Lu3S2 (space group R-3m) / BEEF-vdW / theoretical energy gap 0.00 eV
cuprite (copper(I) oxide), under uniaxial strain of +1.5% in the [111] direction / optB88-vdW / theoretical energy gap 0.49 eV; vs measured: unstrained Cu2O (Pn-3m): band gap 2.0 eV (bulk)
TiW2O8 (space group C2/m) / HSE / theoretical energy gap 3.66 eV
K3F2Cl (space group Immm) / DSH / theoretical energy gap 9.59 eV